Simulation summary

| Crystal | System | Method | Remark | Vacuum level step across the film (positive-polarization side minus negative-polarization side) [eV] |
|---|---|---|---|---|
| a free-standing (101) film of 6 cation layers cut from polar orthorhombic (Pmn21) HfO2 | indexed on a 3.4 × 5.1 × 3.8 Å cell, with 2 H2O taken up on each face per 26 Å² cell, faces named by its polarization as cut | r²SCAN+rVV10 | not checked against measurements; the film left that phase as it relaxed, and what it became depends on the search; sensitive to the arrangement of H | 0.10 |